First-principles data

According to HISS+SOC, the (101̄0) facet of Mg₃Y₃PtSi₂ (P6̄2m) (12.4 Å film) has a density of electronic states g(E) within roughly 0.2 eV on either side of the Fermi level of 0.210 states/eV per atom.
According to r²SCAN+SOC, TaCu₂Al (P4mm) has a density of electronic states g(E) within roughly 0.2 eV on either side of the Fermi level of 0.360 states/eV per atom and an average Fermi velocity of 6.130 10⁵ m/s.
According to r2SCAN, RuCo₃ (P3̄m1) has a density of electronic states g(E) within roughly 0.2 eV on either side of the Fermi level of 0.914 states/eV per atom, a degree of spin polarisation around EF of -42.30 % and a maximum spin magnetic moment on a single atom of 1.913 μ_B.
According to PBEsol, the (010) facet of Sc₅BiTe₄ (Immm) (8.8 Å film) has a density of electronic states g(E) within roughly 0.2 eV on either side of the Fermi level of 0.624 states/eV per atom.
At the WC level, the (110) facet of PtAu₃ (Pmmm) (11.6 Å film) shows a density of electronic states g(E) within roughly 0.2 eV on either side of the Fermi level of 0.408 states/eV per atom.
At the v2-sregTM level, the (100) facet of CuSbSe (Pmn2₁) (5.7 Å film) shows a density of electronic states g(E) within roughly 0.2 eV on either side of the Fermi level of 0.222 states/eV per atom.
At the LDA level, the (110) facet of LaYInGa (P4mm) (10.4 Å film) shows a density of electronic states g(E) within roughly 0.2 eV on either side of the Fermi level of 0.850 states/eV per atom.
At the PBEsol level, ScAuAg (P4/mmm) shows a density of electronic states g(E) within roughly 0.2 eV on either side of the Fermi level of 0.357 states/eV per atom, a G_VRH of 50.03 GPa, an E_VRH of 132.0 GPa, a C11 of 149.8 GPa, a C12 of 114.9 GPa and a C13 of 87.79 GPa.
At the mBEEF level, MgLaPd (P6̄2m) shows a density of electronic states g(E) within roughly 0.2 eV on either side of the Fermi level of 0.713 states/eV per atom.
According to PBEsol, CaPd₂Au₄ (I4/mmm) has a density of electronic states g(E) within roughly 0.2 eV on either side of the Fermi level of 0.363 states/eV per atom, a G_VRH of 40.56 GPa, an E_VRH of 110.7 GPa, a C11 of 179.9 GPa, a C12 of 132.9 GPa and a C13 of 94.49 GPa.
At the rev-vdW-DF2 level, the (11-20) surface of LaAu2AgAl2 (P-3m1) (11.0 Å film) shows a density of electronic states g(E) within roughly 0.2 eV on either side of the Fermi level of 0.513 states/eV per atom.
At the r2SCAN level, Pd₂AuAg₂In₂ (C2/m) shows a density of electronic states g(E) within roughly 0.2 eV on either side of the Fermi level of 0.302 states/eV per atom.